Q: What does LDA give for a sheet of HfS2 (R-3m) (1 layer)?
A: The electron affinity χ is 5.41 eV.

Task: estimate the LDA result for the (11-20) surface of ilmenite-type ZnSiO3 (R-3) (9.5 Å film).
Answer: electron affinity χ 4.53 eV